HSE06 on r2SCAN geometries gives the recoil ejection of Cl from the surface of (-111) surface of monoclinic HfO2, hydroxylated with 2.3 terminal and 2.3 bridging OH groups per nm², after addition of 0.8 HCl per nm² (momentum imparted along the outward normal to the topmost atom, Cl, held to the surface by 1 Cl-Hf bond, 1.31 nm² surface cell at 0 K) (remark: not checked against measurements) a frozen-atom removal energy (to take neutral Cl far away with every atom frozen) of 5.42 eV. RPBE on r2SCAN geometries predicts that the recoil ejection of MoF from the surface of clean Mo(110) + 3.6 F/nm² (kick along the outward normal to the group MoF as a whole with ligands that it shared with its neighbours, which has 10 Mo-Mo and 2 F-Mo bonds to the surface and whose Mo lies 1.43 Å below the highest atom, 0.84 nm² cell at 0 K) (remark: the same calculation in r2SCAN missed its lab check on differences between elements' cohesive energies) has a frozen-atom removal energy (to take neutral MoF far away with every atom frozen) of 7.98 eV.